compound, space group, functional, remark, result
ordered Ge0.5Si2.5C, Pmm2, AM05, -, DOS within ~0.2 eV of E_F 0.138 states/eV per atom
NbRuNiCu, Pmmm, DFT-r2SCAN, "doubtful: the average over energy may be far from the value at the Fermi level itself, and can even change the other way", DOS within ~0.2 eV of E_F 0.254 states/eV per atom
CrB-type NbB, Cmcm, OFR2, -, DOS within ~0.2 eV of E_F 0.233 states/eV per atom; mean Fermi velocity ⟨v_F⟩ 5.988 10⁵ m/s
In3Sb2, P-3m1, r²SCAN+SOC, -, DOS within ~0.2 eV of E_F 0.341 states/eV per atom
Nb3Ta4Mo, P4/mmm, r²SCAN+SOC, -, DOS within ~0.2 eV of E_F 1.204 states/eV per atom
MgLaScCd, F-43m, DFT-PBEsol, -, DOS within ~0.2 eV of E_F 1.220 states/eV per atom; mean Fermi velocity ⟨v_F⟩ 2.470 10⁵ m/s; Voigt–Reuss–Hill shear modulus 21.61 GPa; modulus of elasticity (Hill average) 56.84 GPa; single-crystal elastic constant C11 62.72 GPa; single-crystal elastic constant C12 45.50 GPa
ScNi4Ga, Cmmm, DFT-r2SCAN, -, DOS within ~0.2 eV of E_F 0.585 states/eV per atom
Hf4NiGe, I422, SCAN, "doubtful: the average over energy may be far from the value at the Fermi level itself, and can even change the other way", DOS within ~0.2 eV of E_F 1.099 states/eV per atom